Simulation summary

formula, system, method, remark, result
corundum (Al2O3), "complex of Ca at the Al position and N at the O position (Ca_Al–N_O), charge 0, atom: Al with 5 O at 1.77 to 2.16 Å and 1 N at 1.90 Å, 1.9 Å from the defect", HSE06 ΔSCF on r2SCAN geometries, "such values missed their lab check, which had only other elements", Al 2p binding energy shift with respect to the pristine bulk -0.17 eV
Br-modified Si(100) (1.7 Br atoms/nm² added to the clean p(2×2) buckled-dimer surface), "recoil ejection of SiBr from the surface, kick along the outward normal to the group SiBr as a whole, which has 3 Si-Si bonds to the surface and whose Si lies 2.08 Å below the highest atom, 1.18 nm² cell at 0 K", HSE06 on r2SCAN geometries, the same calculation in r2SCAN missed its lab check on differences between elements' cohesive energies, unrelaxed removal energy of neutral SiBr (all atoms fixed) 6.12 eV
gaseous ZrCp(NH2)2, name: diamido(cyclopentadienyl)zirconium, G0W0@ωB97X-D3(BJ)//ωB97X-D3(BJ), not checked against measurements, "binding energy of occupied level 13, counted from the highest, with levels of like energy grouped 25.1 eV; binding energy of occupied level 14, counted from the highest, with levels of like energy grouped 26.8 eV; binding energy of occupied level 15, counted from the highest, with levels of like energy grouped 34.8 eV; binding energy of occupied level 16, counted from the highest, with levels of like energy grouped 35.7 eV"
Hf0.5Zr0.5O2 (Pca2₁) doped with Sn at 6.25% of the cation sublattice, "(001) film at +2% biaxial strain, one quasi-random Hf15Zr15Sn2O64 cell, lowest unconstrained path found for polarization reversal in 32 formula units", DFT-r2SCAN, not checked against measurements; the path passes a structure below both polar states; its saddle is one of uniform reversal, ferroelectric switching barrier 4.6 meV per formula unit
Ge–Si bond oxidation in GeH2(OH)-SiH3 (SiGe cluster model) by aqueous H2SO5, "3 further explicit waters, etchant at 1 mol/L, its parts already together, an alternative to the lowest path found, one-step oxidation", PBE0-D3(BJ)/SMD//B3LYP-D4, this method missed its lab check; ωB97M-V's barriers for Ge and SiGe are far above those from measured etch rates, maximum Gibbs energy rise from the reactants or any minimum to a later transition state at 25 °C 79.8 kJ/mol
(101) surface of α-cristobalite SiO2 with 4.9 Q³ silanols/nm², "band of the symmetric Sn-N stretch of N bonded to two C and Sn (mixed with the skeletal bend at N bonded to two C and Sn; one mode per cell) at the reacting site after the step O-SiMe3* + Sn(NMe2)4 → O-Sn(NMe2)3* + SiMe3(NMe2) (earlier: SiMe3(NMe2) binds at O-H and loses NMe2 as HNMe2), 1.6 nm² cell", DFT-PBEsol, such values missed their lab check in r2SCAN+rVV10; the product may have lower forms, harmonic frequency 476 cm^-1
beta-Ga2O3, "Nb at the Ga position (Nb_Ga), on the Ga site with 6 O neighbours at a mean 2.00 Å, net spin 0 μB at charge +2 and 1 μB at charge +1", HSE06 + one-dimensional multiphonon theory, "from an extrapolated curve; other routes probably dominate; such values missed their lab check badly, and real capture can be far faster", "σn(T = 300 K) for direct multiphonon capture of an electron at a defect of charge +2 8.5e-15 cm²; σn(T = 150 K) for direct multiphonon capture of an electron at a defect of charge +2 1.8e-14 cm²; σn(T = 450 K) for direct multiphonon capture of an electron at a defect of charge +2 5.1e-15 cm²; electron trapping coefficient at 300 K via direct multiphonon emission, trap charge state +2 prior to capture 1.9e-07 cm³/s; Ea of the electron capture cross section around 300 K, defect initially in charge state +2 -0.03 eV"
"(0001) face of hexagonal-phase La2O3 after hydroxylation, with OH at an areal density of 10.0 nm⁻²", "surface O atom (bonded to 2 La, and to Ta of the adsorbate; level with the adsorbate-free surface's top heavy atom) beside the adsorbed product of the step O-Ta(NMe2)4* + H2O → O-Ta(NMe2)3(OH)* + HNMe2 (earlier: Ta(NMe2)5 binds at O-H and loses NMe2 as HNMe2), coverage 0.83 per nm²", HSE06 ΔSCF on r2SCAN+rVV10 geometries, "its lab check passed, but had no case like this; one of several forms of this termination; the surface is metastable, as it has a lower form; the product may have lower forms; a little less sure, as it converged slowly", "O 1s core ionization energy (relative to the vacuum level of the surface with no adsorbate, calibrated using one experimental peak) 532.75 eV"